Calculated properties

r2SCAN-D4/SMD//B3LYP-D4 gives the reaction in which the F⁻ anion splits the Si–O bond of Si(OH)$_{3}$–OHf(OH)$_{3}$ (a cluster model of hafnium silicate) in water (3 added explicit waters, c(etchant) = 1 mol/L, along the associative path) (remark: this method missed its lab check; includes the metal's uptake of water; the metal may hold too few waters; forms with a further bridge, which can be much lower, were left out) a Gibbs free energy of the first transition state (Si-F bond formation) relative to the separated reactants at 25 °C of -10.1 kJ/mol, a Gibbs free energy of the first intermediate (adduct) relative to the separated reactants at 25 °C of -17.1 kJ/mol, a ΔG(separated reactants → TS2) at 25 °C with 2 H transfers in TS2 of 1.8 kJ/mol, a ΔG of the second intermediate vs. separated reactants (adduct, 25 °C) of -19.6 kJ/mol and a Gibbs free energy change from the isolated reactants to transition state 3 (silicon–oxygen bond scission) at 25 °C of -4.8 kJ/mol.
ωB97M-V/SMD//B3LYP-D4 predicts that HF$_{2}$⁻-mediated Si–Ge bond scission in the SiGe model cluster Si(OH)F$_{2}$-GeH$_{3}$ in water (3 added explicit waters, c(etchant) = 1 mol/L, along the associative path) (remark: this method missed its lab check) has a Gibbs free energy of the first transition state (Si-F bond formation) relative to the separated reactants at 25 °C of 15.5 kJ/mol, a Gibbs free energy of the first intermediate (adduct) relative to the separated reactants at 25 °C of -2.8 kJ/mol, a relative free energy ΔG of transition state 2 (Si–F bond making accompanied by 4 H transfers) at 25 °C with the separated reactants taken as zero of 32.8 kJ/mol, a ΔG of the second intermediate vs. separated reactants (adduct, 25 °C) of -18.5 kJ/mol, a Gibbs free energy change from the isolated reactants to transition state 3 (silicon–germanium bond scission) at 25 °C of 24.4 kJ/mol and a relative free energy ΔG of the bond-cleaved intermediate Int3 bearing a new group on the centre at 25 °C (separated reactants taken as zero) of 8.6 kJ/mol.
r2SCAN-D4/SMD//B3LYP-D4 gives the aqueous cleavage of the Si-O bond of Si(OH)3-OH by water (helped by NH4⁺) (3 added explicit waters, c(etchant) = 1 mol/L, along the associative path) (remark: this method missed its lab check; in ωB97M-V/SMD it lies below a neighboring minimum, so is no barrier from that side) a G(TS1) − G(separated reactants) for Si–O bond formation with H transfer at 25 °C of 73.4 kJ/mol and a ΔG(TS2, Si–O cleavage + H transfer) vs. separated reactants at 25 °C of 70.2 kJ/mol.
PBE0-D3(BJ)/SMD//B3LYP-D4 gives Si–Si backbond rupture by NH$_{2}$O⁻ in an aqueous medium at a Si(100) site modeled as SiHF-Si on an edge of a Si10 cage with H termination (3 added explicit waters, c(etchant) = 1 mol/L, along the associative path) (remark: this method missed its lab check; no saddle was found, so a constrained structure stands in for it) a Gibbs free energy of the first transition state (Si-O bond formation) relative to the separated reactants at 25 °C of 27.4 kJ/mol.
ωB97M-V/SMD//B3LYP-D4 predicts that Si-H oxidation of SiF$_{3}$-H by ClO⁻(aq) (stepwise oxidation mechanism, 3 additional explicit waters, etchant concentration 1 mol/L) (remark: this method missed its lab check; no saddle was found, so a constrained structure stands in for it) has a Gibbs free energy of the first transition state (Si-O bond formation) relative to the separated reactants at 25 °C of 29.7 kJ/mol.
PBE0-D3(BJ)/SMD//B3LYP-D4 predicts that HF$_{2}$⁻-mediated Si–Sn bond scission in the SiGeSn model cluster SiH$_{2}$(OH)-SnH$_{3}$ in water (3 added explicit waters, c(etchant) = 1 mol/L, along the associative path) (remark: this method missed its lab check; no saddle was found, so a constrained structure stands in for it) has a Gibbs free energy of the first transition state (Si-F bond formation) relative to the separated reactants at 25 °C of 51.0 kJ/mol.
ωB97M-V/SMD//B3LYP-D4 predicts that the aqueous cleavage of the Sn-O bond of Sn(CH3)(OH)2-OSn(OH)2CH3 (a cluster model of a tin-oxo resist) by H2PO4⁻ (3 further explicit waters, etchant at 1 mol/L, a path on which the metal first binds the new group) (remark: this method missed its lab check; includes the metal's uptake of water; the metal may hold too few waters; forms with a further bridge, which can be much lower, were left out) has a Gibbs free energy of the first transition state (Sn-O bond formation) relative to the separated reactants at 25 °C of -8.1 kJ/mol, a ΔG(IM2) relative to isolated reactants (bond unbroken, new metal-bound group other than H₂O, T = 25 °C) of -43.6 kJ/mol and a free energy of the product complex with respect to the isolated reactants at 25 °C of -22.8 kJ/mol.
DLPNO-CCSD(T)/CBS//B3LYP-D4 plus ωB97M-V/SMD solvation gives the aqueous cleavage of the Si-As bond of SiF3-AsH2 (a cluster model of arsenic-doped silicon) by HF (3 further explicit waters, etchant at 1 mol/L, associative path) (remark: this method missed its lab check; in ωB97M-V/SMD it lies below a neighboring minimum, so is no barrier from that side) a G(TS1) − G(separated reactants) for Si–F bond formation with H transfer at 25 °C of 42.2 kJ/mol.
ωB97M-V/SMD//B3LYP-D4 predicts that the aqueous cleavage of the Hf-O bond of Hf(OH)2F-OHf(OH)3 (a cluster model of HfO2) by H3PO4 (3 further explicit waters, etchant at 1 mol/L, a path on which the metal first binds the new group) (remark: this method missed its lab check; includes the metal's uptake of water; the metal may hold too few waters; forms with a further bridge, which can be much lower, were left out) has a Gibbs free energy of the first transition state (Hf-O bond formation) relative to the separated reactants at 25 °C of -105.0 kJ/mol, a ΔG(INT1) at 25 °C relative to separated reactants (scissile bond intact, incoming non-water ligand coordinated to the metal) of -165.7 kJ/mol, a G$_{rel}$ of the 2nd TS (H transfer, 25 °C, reference: reactants at infinite separation) of -147.0 kJ/mol, a ΔG(IM2) relative to isolated reactants (bond unbroken, new metal-bound group other than H₂O, T = 25 °C) of -161.0 kJ/mol and a Gibbs free energy change from the isolated reactants to transition state 3 (hafnium–oxygen bond scission) at 25 °C of -114.4 kJ/mol.
PBE0-D3(BJ)/SMD//B3LYP-D4 gives the splitting of the Si-H bond of the SiGe model compound SiH(GeH$_{3}$)(OH)-H by the F⁻ anion in water (3 added explicit waters, c(etchant) = 1 mol/L, along the associative path) (remark: this method missed its lab check; no saddle was found, so a constrained structure stands in for it) a Gibbs free energy of the first transition state (Si-F bond formation) relative to the separated reactants at 25 °C of 48.2 kJ/mol and a Gibbs energy at 25 °C of the second transition state, where the silicon–hydrogen bond breaks, referenced to infinitely separated reactants of 80.5 kJ/mol.
PBE0-D3(BJ)/SMD//B3LYP-D4 gives the aqueous oxidation of the Si-Si bond of Si(OH)-Si at a corner of a ten-atom cage cut from silicon and capped with H, as on a (111) face (a cluster model of silicon) by H2SO5 (3 additional explicit water molecules, 1 M preassociated etchant, stepwise oxidation) (remark: this method missed its lab check; in ωB97M-V/SMD it lies below a neighboring minimum, so is no barrier from that side) a ΔG‡(TS1) relative to separated reactants (Si–O formation + 2 H transfers, 25 °C) of 78.3 kJ/mol.
ωB97M-V/C-PCM//B3LYP-D4 predicts that Si–Si bond rupture in aqueous medium with F⁻ as the etching species (silicon represented by the cluster SiF$_{3}$–SiH$_{2}$F) (3 added explicit waters, c(etchant) = 1 mol/L, along the associative path) (remark: this method missed its lab check; no saddle was found, so a constrained structure stands in for it) has a Gibbs free energy of the first transition state (Si-F bond formation) relative to the separated reactants at 25 °C of 25.6 kJ/mol and a Gibbs free energy of the Si–Si-cleavage TS3 relative to the free reactants at 25 °C of 32.3 kJ/mol.
r2SCAN-D4/SMD//B3LYP-D4 predicts that the aqueous cleavage of the Ge-Ge bond of Ge(GeH3)2(OH)-GeH3 (a cluster model of germanium) by water (helped by NH3) (3 further explicit waters, etchant at 1 mol/L, associative path) (remark: this method missed its lab check; in ωB97M-V/SMD it lies below a neighboring minimum, so is no barrier from that side) has a G(TS1) − G(separated reactants) for Ge–O bond formation with H transfer at 25 °C of 44.4 kJ/mol.
ωB97M-V/SMD//B3LYP-D4 predicts that HO$_{2}$⁻-induced Ga–O scission in Ga(OH)$_{2}$(H$_{2}$O)-OGa(OH)$_{2}$(H$_{2}$O) (a cluster mimicking Ga$_{2}$O$_{3}$) in aqueous medium via a pathway that preserves the reagent's O–O bond (3 additional explicit water molecules, 1 M etchant, pathway in which the metal first binds the incoming group) (remark: this method missed its lab check; includes the metal's uptake of water; the metal may hold too few waters; forms with a further bridge, which can be much lower, were left out) has a G(TS1) − G(separated reactants) for Ga–O bond formation with H transfer at 25 °C of -20.6 kJ/mol, a relative Gibbs energy ΔG of the intermediate (bond uncleaved, incoming non-water group bound to the metal, 25 °C, separated reactants as zero) of -52.8 kJ/mol and a Gibbs energy at 25 °C of the second transition state, where the gallium–oxygen bond breaks, referenced to infinitely separated reactants of -18.2 kJ/mol.
ωB97M-V/SMD//B3LYP-D4 predicts that SiF$_{3}$–OSiH$_{3}$ + H2O (aqueous Si–O cleavage, SiO$_{2}$ cluster model) (1 extra explicit H2O, pure water, associative mechanism) (remark: this method missed its lab check; no saddle was found, so a constrained structure stands in for it) has a Gibbs free energy of the first transition state (Si-O bond formation) relative to the separated reactants at 25 °C of 19.8 kJ/mol.
PBE0-D3(BJ)/SMD//B3LYP-D4 gives the aqueous cleavage of the Si-O bond of Si(OSi(OH)3)(OH)2-OSi(OH)3 (a cluster model of SiO2) by water (helped by H3PO4) (3 added explicit waters, c(etchant) = 1 mol/L, along the associative path) (remark: this method missed its lab check; in ωB97M-V/SMD it lies below a neighboring minimum, so is no barrier from that side) a Gibbs free energy of the first transition state (Si-O bond formation) relative to the separated reactants at 25 °C of 51.3 kJ/mol.